Calculated properties

Within DFT (PBE), Y3MnTe6 (space group R3) is found to have a density of 5.38 g/cc, a signed distance to the hull of all other phases (positive above) of 121 meV per atom, an energy of cohesion of 4.11 eV atom⁻¹ and a density of states at the Fermi energy of 0.47 per eV per atom.
K2NiF4-type Rb₂ZnF₄ was studied in DFT (r2SCAN), where its average volume per atom equals 16.7 Å^3/atom.